DFT results

lone Co adatom on stepped Rh(111) at the B step (triangular microfacet)
functional: transition-state theory on r2SCAN+rVV10 with PBEsol's prefactor
remark: this method missed its lab check on barriers; the slab's magnetism may be an artefact
k_hop,down per path (T = 25 °C): 170 s⁻¹
k_hop,down per path (T = 100 °C): 19000 s⁻¹
k_hop,down per path (T = 250 °C): 4.1e+06 s⁻¹
k_hop,down per path (T = 400 °C): 7.9e+07 s⁻¹

gas-phase reaction e + ZnCl2(AsH3) → AsH3⁺ + ZnCl2 + 2e
functional: r2SCAN-D4//ωB97X-D3(BJ)
remark: not checked against measurements
thermochemical onset at 0 K: 10.05 eV

amorphous HfO2 on amorphous SiO2, O atom (bonded to 2 Hf at 1.92 to 1.94 Å with an angle of 152°; 1.1 Å into the amorphous HfO2 from the interface) in a stack
functional: HSE06
remark: one small model of the interface
O IAO charge (ground state): -0.72 e

gas-phase reaction HfF4(NH3) → HfF4 + NH3
functional: a collision-limit estimate on r2SCAN-D4//PBE0-D3(BJ)
remark: not checked against measurements
log10(k∞,max/s⁻¹) at 200 °C: 5.9
log10(k∞,max/s⁻¹) at 300 °C: 7.8
log10(k∞,max/s⁻¹) at 400 °C: 9.1

Si3N4 on the polar faces of GaN, N atom (bonded to 3 Si at 1.81 to 1.83 Å; 4.4 Å from the defect's centre; 2.0 Å into the amorphous Si3N4 from the interface at the N face (000-1) of GaN) at an N vacancy (charge +1; 5.5 Å into the amorphous Si3N4 from the interface at the Ga face (0001) of GaN) in a stack
functional: PBEsol ΔSCF on HSE06 geometries
remark: atoms' shifts narrowly missed their lab check; one small model of the interface
ΔBE (N 1s, same atom, with defect minus without): 2.02 eV
initial-state N 1s binding energy shift relative to the same atom in the defect-free structure: 1.97 eV
N 1s ΔBE, final-state part (with defect minus without, same atom): 0.05 eV

perovskite cell of 8 BaZrO3 units with 4 of its barium atoms replaced by calcium, one quasi-random cell, stress-free, space group Pm, pseudocubic axes a ≤ b ≤ c, single domain at 0 K and fixed strain
functional: r2SCAN+rVV10 with PBEsol's Born charges and ε∞
remark: this method missed its lab check; the perovskite cell's tilts and polarity may come from its cation order; the cell is polar, so this may be a frozen ferroelectric's response
directionally averaged static relative permittivity εr: 44.7
static dielectric tensor component εaa: 40.9
static κ along the b axis: 56.9
c-axis static κ: 36.2

amorphous mixed oxide of indium, gallium and zinc in the atomic proportions 2:2:1, O atom (bonded to 3 In and 1 Ga at 2.04 to 2.36 Å), defect-free, quenched sample 6
functional: r2SCAN with semicore states
remark: such values missed their lab check; a learned potential made the glass
nuclear quadrupole coupling constant C_Q of ¹⁷O: 2.89 MHz

clean monoclinic WO3(001), ordered monolayer of the alcohol C18H38O (R-OH → RO* + H*, R = octadecyl, H* on a surface anion), 3.69 molecules per nm², 2 per cell
functional: optB88-vdW on rev-vdW-DF2 geometries
remark: not checked against measurements; protons moved, so the layer isn't quite the equation's product
SAM formation energy per molecule vs the unfunctionalized surface and gas-phase precursor (negative if exothermic): -3.36 eV